Calculated properties

## non-crystalline HfO$_2$ (OH coverage 6.7 nm⁻²) carrying the adduct of O-H* + Ru(cymene)(chd) → O-Ru(cymene)(chd·H)*, reaction Ru(cymene)(chd·H)* + H2 → RuH(cymene)* + chd·H2, 1.19 nm² slab cell, gas phase at 10 Pa
transition-state theory on rev-vdW-DF2//r2SCAN+rVV10 results
remark: not checked against measurements; a lower path may exist; an unconfirmed saddle; one patch of a glass that a learned potential made; with estimated vibrations
activation energy of the reaction from the adsorbed state, from the local Arrhenius slope at 250 °C: 1.22 eV
log k (base 10, k in s⁻¹) for the surface reaction from the adsorbed state at 250 °C: 0.8
decadic logarithm of the reaction probability per incident molecule at 250 °C: -13.9

## amorphous Al2O3 with 7.2 OH per nm², reaction C8H11O3Si* + H2 → C8H12O3Si + H* at a full inhibitor layer of trimethoxy(phenyl)silane (bound by SiPh(OMe)3 + H* → SiC8H11O2* + CH4O; 1.8 per nm²), 1.11 nm² cell, gas at 10 Pa
transition-state theory on ωB97M-V//r2SCAN+rVV10 results
remark: r2SCAN+rVV10 missed its lab check on layers' densities and losses; crowded by its periodic images; one patch of a glass that a learned potential made; the slab has a lower form; with estimated vibrations
activation energy of the reaction from the adsorbed state, from the local Arrhenius slope at 250 °C: 1.86 eV
log k (base 10, k in s⁻¹) for the surface reaction from the adsorbed state at 250 °C: -7.3
decadic logarithm of the reaction probability per incident molecule at 250 °C: -25.1

## non-crystalline SiO$_2$ with 4.1 OH nm⁻², on which O-H* + WCl$_5$ → O-WCl$_4$* + HCl has taken place, reaction WCl4* + H2 → WHCl3* + HCl, 1.45 nm² slab cell, gas phase at 10 Pa
transition-state theory on rev-vdW-DF2//r2SCAN+rVV10 results
remark: not checked against measurements; one patch of a glass that a learned potential made; the precursor's own reaction is doubtful; the saddle may be that of another motion; the slab has a lower form
activation energy of the reaction from the adsorbed state, from the local Arrhenius slope at 250 °C: 0.93 eV
log k (base 10, k in s⁻¹) for the surface reaction from the adsorbed state at 250 °C: 2.4
log10(k$_{rev}$/s⁻¹) at 250 °C: 12.7
decadic logarithm of the reaction probability per incident molecule at 250 °C: -11.7

## clean (0001) surface of ruthenium, reaction RuO4 → RuO3* + O* at a full inhibitor layer of 1-octanethiol (bound by OctSH → C8H17S* + ½ H2; 5.7 per nm²), 1.57 nm² slab cell, gas phase at 10 Pa
transition-state theory on r2SCAN+rVV10 results
remark: not checked against measurements; from a constrained structure, not a true saddle; the adsorbed precursor is ionized, so this holds only at about one per cell; the inhibitors move aside, over an unknown barrier; the rate leaves out the wait in a deeper state, so may be far too fast; the top may be a constrained point on the way into the layer; with estimated vibrations
activation energy of the reaction from the adsorbed state, from the local Arrhenius slope at 250 °C: 0.64 eV
log10 of the first-order pre-exponential factor for reaction of the adsorbed species in s⁻¹ at 250 °C: 12.1
log k (base 10, k in s⁻¹) for the surface reaction from the adsorbed state at 250 °C: 5.9

## a-MoO$_3$ with 4.1 OH/nm² (Mo native oxide model), reaction MoCl5 → MoCl4* + Cl* at a full inhibitor layer of acetic acid (bound by AcOH + OH* → C2H3O2* + H2O; 4.1 per nm²), 1.46 nm² slab cell, gas phase at 10 Pa
transition-state theory on r2SCAN+rVV10 results
remark: not checked against measurements; a structure isn't fully relaxed; from a constrained structure, not a true saddle; may be too low, as electrons probably enter the slab's coarsely sampled conduction band; one patch of a glass that a learned potential made; the reference layer relaxed to a lower form; the top may be a constrained point on the way into the layer; with estimated vibrations
activation energy of the reaction from the adsorbed state, from the local Arrhenius slope at 400 °C: 0.47 eV
log10 of the first-order pre-exponential factor for reaction of the adsorbed species in s⁻¹ at 400 °C: 13.2
log k (base 10, k in s⁻¹) for the surface reaction from the adsorbed state at 400 °C: 9.7
log10 of the one-way (forward) rate per site in s⁻¹ at 400 °C, with no reverse reaction: 3.3

## bare CoSi2(111), ending in a Si-Co-Si trilayer, reaction HfCl4 → HfCl3* + Cl* at a full inhibitor layer of aniline (bound by aniline → C6H6N* + H*; 3.6 per nm²), less one molecule per cell,, 1.10 nm² cell, gas at 10 Pa
transition-state theory on r2SCAN+rVV10 results
remark: not checked against measurements; an unconfirmed saddle; with estimated vibrations
activation energy of the reaction from the adsorbed state, from the local Arrhenius slope at 250 °C: 0.29 eV
log10 of the first-order pre-exponential factor for reaction of the adsorbed species in s⁻¹ at 250 °C: 13.1
log k (base 10, k in s⁻¹) for the surface reaction from the adsorbed state at 250 °C: 10.3
log10(k$_{rev}$/s⁻¹) at 250 °C: 9.4
log10 of the one-way (forward) rate per site in s⁻¹ at 250 °C, with no reverse reaction: 4.1

## clean (111) surface of copper, reaction HfCp(NMe2)3 → C11H22HfN3* + H* (by C-H scission; HfCp(NMe2)3 = (cyclopentadienyl)tris(dimethylamido)hafnium) at a full inhibitor layer of isopropanol (bound by iPrOH → C3H7O* + ½ H2; 3.4 per nm²), 1.48 nm² slab cell, gas phase at 10 Pa
transition-state theory on r2SCAN+rVV10 results
remark: not checked against measurements; the inhibitors move aside, over an unknown barrier; with estimated vibrations
activation energy of the reaction from the adsorbed state, from the local Arrhenius slope at 250 °C: 1.01 eV
log10 of the first-order pre-exponential factor for reaction of the adsorbed species in s⁻¹ at 250 °C: 12.7
log k (base 10, k in s⁻¹) for the surface reaction from the adsorbed state at 250 °C: 3.0
decadic logarithm of the reaction probability per incident molecule at 250 °C: -10.8

## clean (110) surface of tungsten, reaction MoCl5 → MoCl4* + Cl* at a full inhibitor layer of 1,2-ethanedithiol (bound by ethanedithiol → C2H5S2* + ½ H2; 3.4 per nm²), less one molecule per cell,, 1.48 nm² slab cell, gas phase at 10 Pa
transition-state theory on optB88-vdW//r2SCAN+rVV10 results
remark: not checked against measurements; an unconfirmed saddle; other bonds change too; the inhibitors move aside, over an unknown barrier; with estimated vibrations
activation energy of the reaction from the adsorbed state, from the local Arrhenius slope at 400 °C: 0.13 eV
log k (base 10, k in s⁻¹) for the surface reaction from the adsorbed state at 400 °C: 12.2
log10(k$_{rev}$/s⁻¹) at 400 °C: 8.9
log10 of the one-way (forward) rate per site in s⁻¹ at 400 °C, with no reverse reaction: 4.1

## clean (100)-oriented TiN surface, reaction MoO2Cl2 → MoO2Cl* + Cl* at a full inhibitor layer of 1,3-diisopropylimidazol-2-ylidene (bound by IiPr → C9H15N2* + ½ H2; 1.7 per nm²), less one molecule per cell,, 1.78 nm² slab cell, gas phase at 10 Pa
transition-state theory on optB88-vdW//r2SCAN+rVV10 results
remark: not checked against measurements; its electronic state is in doubt; with estimated vibrations
activation energy of the reaction from the adsorbed state, from the local Arrhenius slope at 400 °C: 0.89 eV
log k (base 10, k in s⁻¹) for the surface reaction from the adsorbed state at 400 °C: 6.5
log10(k$_{rev}$/s⁻¹) at 400 °C: 10.1
log10 of the one-way (forward) rate per site in s⁻¹ at 400 °C, with no reverse reaction: 4.2

## wurtzite CoO(0001) with 5.7 bridging OH per nm² (a model of cobalt's native oxide), reaction Mo(C6H6)2 → Mo(C6H6)* + C6H6, 1.40 nm² cell, gas at 10 Pa
transition-state theory on rev-vdW-DF2//r2SCAN+rVV10 results
remark: this method missed its lab check on sticking probabilities; a lower path may exist; this method nearly closes the oxide's gap
activation energy of the reaction from the adsorbed state, from the local Arrhenius slope at 250 °C: 0.82 eV
log k (base 10, k in s⁻¹) for the surface reaction from the adsorbed state at 250 °C: 5.0
log10(k$_{rev}$/s⁻¹) at 250 °C: 2.0

## amorphous Si$_3$N$_4$ with 4.3 NH$_2$ and 4.3 NH per 100 Å² of surface, reaction N-H* + HfCl4 → N-HfCl3* + HCl at a full inhibitor layer of (3-aminopropyl)triethoxysilane (bound by APTES → SiC9H22NO3* + H*; 1.7 per nm²), less one molecule per cell,, 1.16 nm² slab cell, gas phase at 10 Pa
transition-state theory on r2SCAN+rVV10 results
remark: not checked against measurements; an unconfirmed saddle; its edge-sharing tetrahedra may be unusually reactive; one patch of a glass that a learned potential made; the slab has a lower form; with estimated vibrations
activation energy of the reaction from the adsorbed state, from the local Arrhenius slope at 250 °C: 0.74 eV
log10 of the first-order pre-exponential factor for reaction of the adsorbed species in s⁻¹ at 250 °C: 13.1
log k (base 10, k in s⁻¹) for the surface reaction from the adsorbed state at 250 °C: 6.0
log10(k$_{rev}$/s⁻¹) at 250 °C: 12.2
decadic logarithm of the reaction probability per incident molecule at 250 °C: 0.0

## uncovered cubic TaN(100) in a distorted form, reaction MoCl5 → MoCl4* + Cl* at a full inhibitor layer of pyridine (bound by pyridine → C5H4N* + ½ H2; 5.2 per nm²), 1.54 nm² slab cell, gas phase at 10 Pa
transition-state theory on rev-vdW-DF2//r2SCAN+rVV10 results
remark: not checked against measurements; each molecule is taken to wait as the bound ion; from a constrained structure, not a true saddle; its electronic state is in doubt; the adsorbed precursor is ionized, so this holds only at about one per cell; the ideal slab's distortion is peculiar to this cell; the reference layer relaxed to a lower form; with estimated vibrations
activation energy of the reaction from the adsorbed state, from the local Arrhenius slope at 400 °C: 1.25 eV
log k (base 10, k in s⁻¹) for the surface reaction from the adsorbed state at 400 °C: 1.0
log10 of the one-way (forward) rate per site in s⁻¹ at 400 °C, with no reverse reaction: 1.0

## hydroxylated (0001) face of hexagonal La$_2$O$_3$ at an areal OH density of 10.0 nm⁻², reaction O-H* + Hf(NMe2)4 → O-Hf(NMe2)3* + HNMe2 (Hf(NMe2)4 = tetrakis(dimethylamido)hafnium), 1.20 nm² slab cell, gas phase at 10 Pa
transition-state theory on HSE06-D3(BJ)//r2SCAN+rVV10 results
remark: r2SCAN+rVV10 missed its lab check on sticking probabilities; a lower path may exist; includes a rearrangement of the surface; other bonds change too; the slab has a lower form; the surface has many forms, and lower ones may exist
activation energy of the reaction from the adsorbed state, from the local Arrhenius slope at 250 °C: 0.22 eV
log k (base 10, k in s⁻¹) for the surface reaction from the adsorbed state at 250 °C: 10.8

## H-terminated Si$_{0.5}$Ge$_{0.5}$(100)-(2×1) (one H per dimer atom), reaction Ge-H* + Hf(NEtMe)4 → Ge-Hf(NEtMe)3* + HNEtMe (Hf(NEtMe)4 = tetrakis(ethylmethylamido)hafnium), 1.22 nm² slab cell, gas phase at 10 Pa
transition-state theory on r2SCAN+rVV10 results
remark: this method missed its lab check on sticking probabilities; crowded by its periodic images; one random arrangement of the alloy
activation energy of the reaction from the adsorbed state, from the local Arrhenius slope at 250 °C: 0.33 eV
log10 of the first-order pre-exponential factor for reaction of the adsorbed species in s⁻¹ at 250 °C: 13.0
log k (base 10, k in s⁻¹) for the surface reaction from the adsorbed state at 250 °C: 9.9
log10(k$_{rev}$/s⁻¹) at 250 °C: 12.1
decadic logarithm of the reaction probability per incident molecule at 250 °C: -2.4

## AlN(0001), with NH2 on three in four of the top Al atoms and NH3 on the rest, carrying the product of N-H* + Ru(dmpd)2 → N-Ru(dmpd)* + Hdmpd, reaction Ru(dmpd)* + H2 → RuH* + Hdmpd, 1.00 nm² slab cell, gas phase at 10 Pa
transition-state theory on rev-vdW-DF2//r2SCAN+rVV10 results
remark: not checked against measurements; the polar slab has an unscreened field; the precursor's own reaction is doubtful; the reference surface relaxed to a lower form; the saddle may be that of another motion
activation energy of the reaction from the adsorbed state, from the local Arrhenius slope at 250 °C: 1.44 eV
log k (base 10, k in s⁻¹) for the surface reaction from the adsorbed state at 250 °C: -1.4
log10(k$_{rev}$/s⁻¹) at 250 °C: 7.5
log10 of the one-way (forward) rate per site in s⁻¹ at 250 °C, with no reverse reaction: -8.0

## bare C54-TiSi2(001), reaction Hf(MeCp)2Me(OMe) → C14H19HfO* + H* (by C-H scission; Hf(MeCp)2Me(OMe) = methoxo(methyl)bis(methylcyclopentadienyl)hafnium), 1.57 nm² cell, gas at 10 Pa
transition-state theory on rev-vdW-DF2//r2SCAN+rVV10 results
remark: this method missed its lab check on sticking probabilities; a lower, reacted state exists; the saddle may be that of another motion; the slab has a lower form; with estimated vibrations
activation energy of the reaction from the adsorbed state, from the local Arrhenius slope at 250 °C: 0.22 eV
log k (base 10, k in s⁻¹) for the surface reaction from the adsorbed state at 250 °C: 10.5
log10(k$_{rev}$/s⁻¹) at 250 °C: 6.6
decadic logarithm of the reaction probability per incident molecule at 250 °C: 0.0